Simulation summary

formula & symmetry & case & functional & remark & result & expt. \\
\hline
MnFe3Co3Pt & Pmm2 & - & r2SCAN & - & net magnetic moment μ 2.26 μ_B/atom & - \\
BaLuCuS$_3$ & Cmcm & - & r2SCAN & - & cell volume per atom 22.4 Å3/atom & - \\
P2O3 & P21/m & - & rev-vdW-DF2 & - & calculated minimum direct energy gap 3.667 eV & - \\
β-V$_2$O$_5$ & - & (001) in-plane biaxial strain of +2% & HSE06+D3(BJ) & - & calculated VBM–CBM gap 2.72 eV & unstrained V2O5 (orthorhombic, Pmmn): optical gap 2.2 eV (single crystal, optical absorption edge) \\
NbOBrI$_2$ & C2/m & pressure: 4 GPa & rev-vdW-DF2 & - & cell volume per atom 25.6 Å3/atom & - \\
Co$_4$PtFe & Pmm2 & - & PBEsol & - & density of states within about 0.2 eV of the Fermi energy 0.967 states/eV per atom; near-E$_F$ spin polarization -62.99 %; maximum local spin moment 2.676 μ_B & - \\
SrRh$_2$Se$_6$ & P-31m & - & LDA & - & density of states within about 0.2 eV of the Fermi energy 0.392 states/eV per atom & - \\
Hg$_4$SSe$_2$Te & R3m & (10-10) in-plane biaxial strain of -0.75% & PBEsol & - & ΔE vs. the undeformed cell 0.574 meV/atom; average in-plane stress (tensile positive) -0.439 GPa & - \\
C$_{10}$H$_{18}$ & P2$_1$/c & pressure: 0.5 GPa & rVV10 & doubtful & effective mass of electrons 1.85 m_0 & - \\
ScSnO & P4/nmm & - & MACE-MPA-0 (machine-learned potential) & - & E$_{form}$ -2.14 eV per atom & - \\
Pb2BiInS5 & Cmc21 & - & PET-OMat-S (machine-learned potential) & doubtful: it relaxed to a cell whose proportions differ from the given one's by over 8% & cell volume per atom 26.4 Å3/atom & - \\
TaMoN & P4/nmm & - & PBEsol+DMFT & - & maximum dynamically screened moment of a d shell in the paramagnetic state 0.046 μ_B; instantaneous d-shell moment (maximum over sites) 1.709 μ_B; quasiparticle mass enhancement factor m*/m$_b$ 1.052 & - \\